With HSE06 hybrid DFT, we obtain for C on Si's site next to Cl on C's site in 4H-SiC in P63mc (in its lowest form at each charge) (remark: not checked against measurements) a relaxation volume (charge state +3, electron reservoir at the VBM) of 1.6 Å3, a relaxation volume (charge state +3, electron reservoir at the CBM) of 2.8 Å3, a strain derivative of the defect formation energy, dE_f/dε, for biaxial tension in the (001) plane, q = +3, E$_F$ at the VBM of -196 meV/%, a strain derivative of the defect formation energy for uniaxial stress along [100] (tensile strain positive), charge state +3, E$_F$ at the VBM, minimum over defect orientations of -113 meV/% and a maximum strain derivative of the defect formation energy over orientations, uniaxial tension along [100], charge state +3, Fermi level at the VBM of -6 meV/%.